Simulation summary

Crystal, Symmetry, Method, Result
AsLa₃S₆, Cmc2₁, r²SCAN+rVV10, calculated energy gap 2.1 eV
CaScAlSiO6, P21/c, r²SCAN, V/N 12 A^3/atom